## Si3H5N2Cl5 in P1
r2SCAN+D4 results
formation enthalpy: -0.88 eV per atom

## ReMg2Tm2Li in P4/mmm
DFT-r2SCAN results
mean atomic volume: 22.4 Å3/atom